DFT results

r2SCAN meta-GGA gives cleavage through a sheet of Ca on Ru sites in the (0001) plane of Ru (space group P63/mmc) (3.95 Ca per nm² or 1 per 4 primitive cells of the plane, neutral cell, cut between atomic planes 2.13 Å apart, with Ca on the relaxed surface after cleaving) a Bader charge of Ca of 1.33 e, a shortest Ca-Ru distance of 2.992 Å and a height of Ca above the outermost host atom of 1.32 Å.

r2SCAN+rVV10 predicts that a shorted capacitor of tetragonal (P4mm) BaTiO3 (001) between Ag(001) electrodes (16 cation planes thick, ending in TiO2 below and BaO above, fcc Ag strained to fit the film, abrupt single-domain model, polarized toward the top interface, reached by spontaneous reversal from the opposite polarity, planes counted from the interface that the polarization points away from) (remark: not checked against measurements) has an out-of-plane polar cation-anion offset in cation plane 13 of 0.13 Å, an out-of-plane polar cation-anion offset in cation plane 14 of 0.12 Å, an out-of-plane polar cation-anion offset in cation plane 15 of 0.12 Å and an out-of-plane polar cation-anion offset in cation plane 16 of 0.14 Å.

r2SCAN+rVV10 on r2SCAN geometries predicts that an additional aluminum atom in the amorphous HfSiO₄ matrix (net charge +1, Fermi energy at midgap, cell average over ground-state sites) (remark: not checked against measurements; a learned potential made the glass) has a solution energy (against bulk Al) of -0.83 eV and a solution energy (against a free Al atom) of -4.57 eV.

LDA on PBEsol geometries predicts that N atoms randomly occupying interstitial sites in Al-Sc compound Al₃Sc (space group No. 221) (concentration of 5.8 per 100 host sites) has a density of states at the Fermi level of 0.36 states/(eV atom).